First-principles data

According to r2SCAN, Ta₄Rh₁₃Pt₃ in P4/mmm has a calculated bandgap energy of 0.00 eV.

According to r2SCAN, Sc3Hf2N5 in I4/mmm has a crystallographic density D_x of 8.18 g/cm^3, an energy relative to competing phases of 5 meV atom⁻¹, an atomization energy per atom of 7.01 eV per atom and an electronic density of states at the Fermi level N(E_F) of 0.18 per eV per atom.

At the r2SCAN level, Li₂GdScNb₂₀O₃₂ in P1 shows a cell volume per atom of 12.9 Å³ per atom.

At the r2SCAN level, the (11-20) facet of Al₈B₄C₃ in R-3c shows a VBM depth below vacuum of 3.79 eV.

At the r2SCAN level, GdGaAl₂₂Ge₆O₄₈ in P1 shows a crystallographic density D_x of 4.31 g/cm^3, an energy relative to competing phases of 35 meV atom⁻¹ and an atomization energy per atom of 6.07 eV per atom.

According to r2SCAN, Zn9S8 in Imm2 has a crystallographic density D_x of 4.24 g/cm^3 and an atomization energy per atom of 2.98 eV per atom.

According to r2SCAN+rVV10, CsY3Hf2O9 in R-3m has a ΔH_f of -3.63 eV per atom.

According to r2SCAN, the (013) facet of ZrZnSi in Pnma has an electron work function of 4.14 eV.